Computed values

CaRh2O4 (space group Pnma) by PBE0 -> calculated E_gap 3.5 eV
BaLaAlO4 (space group P212121) by HSE06 -> calculated E_gap 6.1 eV
AsCdP (space group I2₁2₁2₁, orthorhombic) by DD-r2SCANH with spin-orbit coupling -> calculated E_gap 1.2 eV
CdP₄Si₂Sr (space group I4̄, tetragonal) by r2SCANh -> calculated E_gap 1.2 eV
Ag2MgGeS4 (space group I-4) by HSE06 -> calculated E_gap 2.5 eV
Al₂N₄Sr₃ (space group Pnna, orthorhombic) by HSE06 -> calculated E_gap 3.0 eV
orthorhombic CaO₃Sn by r2SCAN+rVV10 -> calculated E_gap 3.3 eV [experimental value: optical gap 4.44 eV (perovskite)]
Ge₃Mg₂O₈ (space group C2/m, monoclinic) by HSE06 -> calculated E_gap 5.4 eV